First-principles data

| compound | space group | system | theory | result | expt. |
|---|---|---|---|---|---|
| F4LaLu3S4 | #44 | - | TASK | calculated lowest direct band-gap energy E_dir 3.473 eV | - |
| AlAuS2 | #15 | ε_biax = +1.5% in the (001) plane, all other strains zero | GW (G0W0 from HSE06) | calculated lowest direct band-gap energy E_dir 2.183 eV | - |
| Al2InN3 | #164 | at 6 GPa | ωB97X | calculated lowest direct band-gap energy E_dir 9.370 eV | - |
| BeZnS2 | P-4m2 | -3% biaxial strain in the (001) plane | rSCAN | calculated lowest direct band-gap energy E_dir 3.720 eV | - |
| ordered PbSe0.8Te0.2 | #166 | at 2 GPa | hybrid DFT (HSE06) | calculated lowest direct band-gap energy E_dir 0.727 eV | - |
| half-Heusler TiPtGe | F-43m | at 3 GPa | evGW0@r2SCAN | calculated lowest direct band-gap energy E_dir 2.368 eV | - |
| monoclinic Ge2In2O7 | - | +1.2% shear, axes [100] and [010] | GLLB-SC | calculated lowest direct band-gap energy E_dir 4.471 eV | unstrained Ge2In2O7 (C2/m): band gap 4.43 eV |
| LiInTe2 | P-3m1 | at 4 GPa | MGGAC | calculated lowest direct band-gap energy E_dir 1.815 eV | LiInTe2 (chalcopyrite, I-42d) at ambient pressure: band gap 1.46 eV |
| Ce2N2S | #164 | - | hybrid DFT (HSE06) | calculated lowest direct band-gap energy E_dir 2.143 eV | - |
| CdCs2S2 | #72 | ε_biax = +1.6% in the (010) plane, all other strains zero | hybrid DFT (HSE06) | calculated lowest direct band-gap energy E_dir 3.190 eV | - |
| KS2Y | #166 | - | hybrid DFT (HSE06) | calculated lowest direct band-gap energy E_dir 4.109 eV | - |
| KN3 | R-3m | - | GW (G0W0 from HSE06) | calculated lowest direct band-gap energy E_dir 7.664 eV | - |
| ordered In0.5Al0.5As0.25Sb0.75 | #115 | in the unit cell of In2Al2PSb3 | hybrid DFT (HSE06) | calculated lowest direct band-gap energy E_dir 1.096 eV | - |
| ZnAl2Se4 | I-42m | - | r2SCAN+rVV10 | calculated lowest direct band-gap energy E_dir 2.703 eV | ZnAl2Se4 (I-4): band gap 3.5 eV (single crystal, 298 K) |
| LiVF6 | C2/m | - | hybrid DFT (HSE06) | calculated lowest direct band-gap energy E_dir 4.897 eV | - |
| Cd5ZnTe6 | P3m1 | - | B3LYP+SOC | calculated lowest direct band-gap energy E_dir 1.455 eV | - |
| Cl3Cs2Tl | #71 | under biaxial strain of +0.75% in the (001) plane | hybrid DFT (HSE06) | calculated lowest direct band-gap energy E_dir 5.138 eV; strain energy Es 0.327 meV/atom; average in-plane stress (σxx + σyy)/2 (tensile > 0) 0.171 GPa | - |
| MoO8V2 | #35 | under biaxial strain of -2% in the (001) plane | mTASK | calculated lowest direct band-gap energy E_dir 2.330 eV | - |
| chalcopyrite AgInS2 | I-42d | +1.5% shear strain between [100] and [001] | hybrid DFT (HSE06) | calculated lowest direct band-gap energy E_dir 1.518 eV; strain energy Es 0.427 meV/atom; shear stress τ 0.366 GPa | unstrained AgInS2 (tetragonal chalcopyrite, I-42d): band gap 1.87 eV |
| RbMgInBr6 | P312 | - | hybrid DFT (HSE06) | calculated lowest direct band-gap energy E_dir 4.043 eV; Hill shear modulus 6.24 GPa; Young's modulus (Voigt–Reuss–Hill average) 16.27 GPa; elastic constant C11 31.57 GPa; elastic constant C12 13.50 GPa; elastic constant C13 8.54 GPa | - |
| NaO4RbSe | #82 | - | DFT (PBEsol) | calculated lowest direct band-gap energy E_dir 3.844 eV | - |
| BiLa3O12Sc4 | #1 | under biaxial strain of +2% in the (001) plane | r2SCAN+D3(BJ)-ATM | calculated lowest direct band-gap energy E_dir 3.923 eV | - |
| Sr4AsBiO | I4mm | - | hybrid DFT (HSE06) | calculated lowest direct band-gap energy E_dir 1.764 eV | - |
| ordered Al1.5Ga0.5CO | #42 | +1.6% [010] uniaxial strain | DFT (LDA) | calculated lowest direct band-gap energy E_dir 1.320 eV | - |
| BiO4P | #63 | - | vdW-DF3-opt2 | calculated lowest direct band-gap energy E_dir 4.100 eV | - |
| Al2O11Si3Sn | #1 | - | DD-r2SCANH | calculated lowest direct band-gap energy E_dir 6.744 eV | - |
| AuGeNaSe2 | #13 | - | DSH+SOC | calculated lowest direct band-gap energy E_dir 2.250 eV | - |
| ordered Mg0.5Zn0.5PbBr4 | #12 | -4.5% [010] uniaxial strain, lateral dimensions fixed | B1WC | calculated lowest direct band-gap energy E_dir 3.691 eV | - |
| scheelite-type GeO4Zr | - | under biaxial strain of +4.5% in the (001) plane | DFT (r2SCAN) | calculated lowest direct band-gap energy E_dir 3.944 eV | - |
| ordered Ga0.2Al0.8N | #87 | at 16 GPa | DD-r2SCANH | calculated lowest direct band-gap energy E_dir 6.517 eV | - |
| RbYTe2 | R-3m | - | DD-PBE0 | calculated lowest direct band-gap energy E_dir 3.068 eV | - |
| SnS2 | Fd-3m | +3.6% shear strain between [001] and [110] | hybrid DFT (HSE06) | calculated lowest direct band-gap energy E_dir 2.073 eV | unstrained SnS2 (CdI2 type (C6), P-3m1): smallest direct gap 2.88 eV (direct transition, optical absorption) |